GaInO3 (P6_3/mmc) | LDA | harmonic average of the effective mass of holes over crystal directions 1.571 m0
ordered W0.5Mo0.5S0.5TeSe0.5 (Pmn2_1), (010) biaxial strain, ε = +1.2% | PBE+D3(BJ) | harmonic average of the effective mass of holes over crystal directions 1.006 m0 | strain energy Es 3.461 meV per atom | ⟨σ∥⟩ (tension positive) 2.279 GPa
HfSi5N8 (R-3m), constrained to the GeSi5N8 lattice | PBEsol | harmonic average of the effective mass of holes over crystal directions 0.637 m0
SnGe2O6 (C2), (010) biaxial strain, ε = -2% | PBEsol (remark: doubtful) | harmonic average of the effective mass of holes over crystal directions 3.579 m0
IF3 (Cmc21) | SCAN | harmonic average of the effective mass of holes over crystal directions 1.451 m0
Y2InGaO6 (R3) | AM05 (remark: doubtful) | harmonic average of the effective mass of holes over crystal directions 2.635 m0
ordered MgGe0.5Si0.5O3 (R3), (0001) biaxial strain, ε = -3.6% | r2SCAN+D3(BJ) | harmonic average of the effective mass of holes over crystal directions 1.553 m0
TaScBa2O6 (P4/mmm) | PBE (remark: doubtful) | harmonic average of the effective mass of holes over crystal directions 1.709 m0